Calculated properties

crystal  system  theory  ⁷⁵As nuclear quadrupole coupling constant [MHz]  integrated spin magnetization in the atom's Voronoi volume [electrons]
cubic gallium arsenide  Ti_Ga, charge -1, spin 1, about Td symmetry, nucleus: As with 3 Ga at 2.42 to 2.43 Å and 1 Ti at 2.54 Å, 2.54 Å from the atom with the most spin, mean of 4 alike  r²SCAN on HSE06 geometries  -116  0.013